Calculated properties

| crystal | space group | functional | mean atomic volume [A^3/atom] |
|---|---|---|---|
| Li2MgI4 | Cmmm | PET-MAD-S 1.6 (machine-learned potential) | 30.6 |